formula & space group & theory & volumetric mass density [g cm⁻³] & ΔE vs. competing phases [meV/atom] & E_coh [eV/atom] & D(E_F) [per eV per atom] \\
\hline
C15 NbCo2 & - & r2SCAN & 8.99 & 15 & 5.36 & 0.69 \\
Ca2PaRu2 & I4/mmm & r2SCAN & 7.08 & 6 & 4.91 & 0.69 \\